First-principles data

AlN, silicon–vacancy complex (Si_Al–Vac_Al), charge -1, spin 1/2, about C1 symmetry, nucleus: N with 4 Al at 1.89 to 1.90 Å, 2.9 Å from the atom with the most spin
functional: HSE06
¹⁴N A-tensor eigenvalue of smallest magnitude: 2.31 MHz
nitrogen-14 hyperfine interaction tensor eigenvalue with the middle absolute value: 2.31 MHz
principal ¹⁴N hyperfine coupling constant of largest magnitude: 8.09 MHz
core-polarization contribution to the ¹⁴N isotropic hyperfine coupling constant: -1.73 MHz